First-principles data

Ca₂MoO₄ in Pbca, No. 61, bands: r2scan, kelvin: 600 by r2SCAN+DMFT on the frontier bands at 600 K, paramagnetic => gap of the paramagnet by DMFT on the frontier bands 1.6 eV, lasting local moment by DMFT on the frontier bands 2 μB